Calculated properties

| compound | space group | system | functional | remark | result |
|---|---|---|---|---|---|
| TaSn$_{3}$Se$_{8}$ | P2/m | - | r²SCAN+rVV10 | - | density of states within about 0.4 eV of the Fermi level 0.178 states/eV per atom |
| Lu4CoSn8 | Pmm2 | +1% biaxial strain in the (001) plane | DFT-PBEsol | - | density of states within about 0.4 eV of the Fermi level 0.504 states/eV per atom; energy relative to the unstrained cell 1.740 meV/atom; mean in-plane stress, positive in tension 1.208 GPa |
| InNa$_{3}$O$_{2}$ | Pmmm | - | PBEsol+U | - | density of states within about 0.4 eV of the Fermi level 0.233 states/eV per atom |
| HfZrAs$_{4}$ | Pmn2$_{1}$ | -3% (100) biaxial strain | DFT-PBE | - | density of states within about 0.4 eV of the Fermi level 0.175 states/eV per atom |
| NbPt3S6Se2 | P2/m | -3% biaxial strain in the (100) plane, other dimensions held | optB88-vdW | doubtful | density of states within about 0.4 eV of the Fermi level 0.340 states/eV per atom; energy relative to the unstrained cell 20.52 meV/atom |
| vanadium monosulfide | Cmcm | - | DFT-r2SCAN | - | density of states within about 0.4 eV of the Fermi level 0.758 states/eV per atom |
| MgGePb$_{2}$N$_{4}$ | Fmm2 | - | optB88-vdW | - | density of states within about 0.4 eV of the Fermi level 0.353 states/eV per atom; energy relative to the I-4 order 52.91 meV/atom |
| TiV$_{2}$NbO$_{8}$ | Cmm2 | [001]–[100] shear strain: +2.25% | DFT-PBEsol | - | density of states within about 0.4 eV of the Fermi level 0.383 states/eV per atom; spin polarisation near the Fermi level 82.57 %; largest spin moment on one atom 1.376 μB; energy relative to the unstrained cell 1.785 meV/atom; shear stress 2.436 GPa |
| D022 TaPd3 | I4/mmm | - | DFT (LDA) | - | density of states within about 0.4 eV of the Fermi level 0.413 states/eV per atom |
| Mo3ReS4Se4 | P3m1 | -0.75% biaxial strain in the (0001) plane | PBE+D3(BJ) | - | density of states within about 0.4 eV of the Fermi level 0.244 states/eV per atom; spin polarisation near the Fermi level 16.55 %; largest spin moment on one atom 0.344 μB; energy relative to the unstrained cell 1.552 meV/atom; mean in-plane stress, positive in tension -1.509 GPa |
| Ni$_{2}$AuSn | Pm$\bar{3}$m | - | DFT-r2SCAN | - | density of states within about 0.4 eV of the Fermi level 0.479 states/eV per atom; energy relative to the Fm-3m order 54.27 meV/atom |
| C14 ZrMn$_{2}$ | P6$_{3}$/mmc | - | DFT-PBE | - | density of states within about 0.4 eV of the Fermi level 1.327 states/eV per atom |